Simulation summary

crystal & space group & case & functional & remark & isotropic ²⁹Si hyperfine coupling a [MHz] & axial ²⁹Si hyperfine coupling b (A∥ = a + 2b) [MHz] \\
\hline
Si (silicon) & - & chromium–tin complex (Cr$_\text{i}$–Sn$_\text{Si}$), charge +1, spin 5/2, about C2v symmetry, nucleus: Si with 4 Si at 2.33 to 2.35 Å, 4.8 Å from the atom with the most spin, mean of 2 alike & PBEsol on HSE06 geometries & the isotropic part lacks core polarization & -3.16 & -0.40 \\
zinc-blende silicon carbide & - & copper-on-silicon substitution (CuSi), 3C polytype, charge 0, spin 3/2, about Td symmetry, nucleus: Si with 4 C at 1.88 to 1.89 Å, 5.34 Å from the atom with the most spin, mean of 12 alike & DD-PBE0 on HSE06 geometries & the isotropic part lacks core polarization & 0.52 & -0.06 \\
beta-silicon nitride & - & titanium–carbon complex (TiSi–CSi), charge -3, spin 1/2, about C1 symmetry, nucleus: Si with 4 N at 1.67 to 1.76 Å, 3.03 Å from the atom with the most spin & DD-PBE0 on HSE06 geometries & the isotropic part lacks core polarization & -24.9 & -0.80 \\
hafnon (hafnium silicate) & - & silicon–silicon complex (SiHf–SiHf), charge +1, spin 1/2, about C1 symmetry, nucleus: Si with 4 O at 1.60 to 1.71 Å, part of the defect, 7.07 Å from the atom with the most spin & HSE06 hybrid DFT & the isotropic part lacks core polarization & 0.00 & -0.04 \\
sinoite (disilicon dinitride oxide) & - & nitrogen–carbon complex (NO–CN), charge +1, spin 1/2, about C1 symmetry, nucleus: Si with 1 O at 1.62 Å and 3 N at 1.72 to 1.76 Å, 5.57 Å from the atom with the most spin & DD-PBE0 on HSE06 geometries & the isotropic part lacks core polarization & -7.57 & -0.87 \\
alpha-quartz silica & P3$_{2}$21, trigonal & tin–gallium complex (SnSi–GaSi), charge 0, spin 1/2, about C1 symmetry, nucleus: Si with 4 O at 1.60 to 1.62 Å, 4.68 Å from the atom with the most spin & HSE06 hybrid DFT & the isotropic part lacks core polarization & 0.65 & -0.11 \\
baddeleyite (zirconium dioxide) & - & yttrium–silicon complex (YZr–SiZr), charge 0, spin 1/2, about C1 symmetry, nucleus: Si with 4 O at 1.63 to 1.69 Å, part of the defect, 3.23 Å from the atom with the most spin & r2SCAN on HSE06 geometries & a lower, rearranged state exists; the isotropic part lacks core polarization & 0.80 & -0.25 \\